rev-vdW-DF2 run on adsorbate-free Si(001)-(2x1), band of the antisymmetric Si-H stretch of SiH3 bonded to Ge (2 modes per cell) at the reacting site after the step SiH4(g) → SiH3* + H* (at neighbouring atoms of two dimers in one row (bare Si and bare Ge)), A_cell = 2.4 nm² (remark: the product may have lower forms) finished: bond length averaged over the stretching bonds = 1.495 Å
rev-vdW-DF2 run on a-SiO₂ surface at a coverage of 4.1 OH/nm², band of the Si-O stretch of OH bonded to Si (mixed with the motion of the slab's own bonds; one mode per cell) at the reacting site before the step O-H* + O-SiCl3* → (O)2SiCl2* + HCl (earlier: SiCl4 binds at O-H and loses Cl as HCl), A_cell = 1.5 nm² (remark: one small patch, and a learned potential made the glass) finished: bond length averaged over the stretching bonds = 1.641 Å
rev-vdW-DF2 run on (0001) surface of β-Si₃N₄ bearing 6.0 NH₂ and 6.0 NH per square nanometer, band of the Si-N stretch of NH2 bonded to Si (mixed with the motion of the slab's own bonds; rock of NH2 bonded to Si; one mode per cell) at the reacting site after the step N-MoF5* + N2H4 → N-MoF4(NHNH2)* + HF (earlier: MoF6 binds at N-H and loses F as HF; one surface proton had also moved), A_cell = 1.5 nm² (remark: the product may have lower forms) finished: bond length averaged over the stretching bonds = 1.715 Å
r2SCAN+rVV10 run on hydroxylated α-Al₂O₃(0001) surface with 15.3 bridging OH groups per nm², band of the Al-O stretch of OH bonded to two Al and Hf (mixed with the motion of the slab's own bonds; skeletal bend at Al bonded to six O; one mode per cell) at the reacting site before the step O-HfCl3* + H2O → O-HfCl2(OH)* + HCl (earlier: HfCl4 binds at O-H and loses Cl as HCl), A_cell = 1.4 nm² finished: bond length averaged over the stretching bonds = 1.860 Å, interatomic force constant along the bond axis, from the Cartesian Hessian = 7.1 eV/Å²
r2SCAN+rVV10 run on otherwise H-covered Ge(110), band of the Si-H stretch of SiH bonded to two Cl and Ge (one mode per cell) at the reacting site after the step SiH2Cl2(g) → SiHCl2* + H* (at two bonded surface atoms (bare Ge and bare Ge)), 1.4 nm² cell (remark: the product may have lower forms) finished: bond length averaged over the stretching bonds = 1.475 Å, interatomic force constant along the bond axis, from the Cartesian Hessian = 17.5 eV/Å²
rev-vdW-DF2 run on uncovered (0001) face of ruthenium, band of the antisymmetric B-Cl stretch of Cl bonded to B and Ru (mixed with the Ru-B stretch of B bonded to two Cl and three Ru; one mode per cell) at the reacting site after the step BCl3 → BCl2* + Cl*, A_cell = 1.0 nm² (remark: the product may have lower forms) finished: bond length averaged over the stretching bonds = 1.883 Å
r2SCAN+rVV10 run on NH₂/H-terminated AlN(101̄0) (one NH₂ on each surface Al, one H on each surface N), band of the C-H stretch of CH3 bonded to N (the highest in wavenumber of 3 such; one mode per cell) at the reacting site after the step N-H* + Hf(NEtMe)4 → N-Hf(NEtMe)3* + HNEtMe, A_cell = 0.9 nm² (remark: the product may have lower forms) finished: bond length averaged over the stretching bonds = 1.088 Å
GGA-PBEsol run on (0001) face of 4H-SiC with each surface silicon capped by a single OH group, band of the O-H stretch of hydrogen-bonded OH bonded to Si (one mode per cell) at the reacting site after the step O-H* + SiMe3(NMe2) → O-SiMe3* + HNMe2, A_cell = 1.0 nm² (remark: an idealized termination; the product may have lower forms) finished: bond length averaged over the stretching bonds = 0.979 Å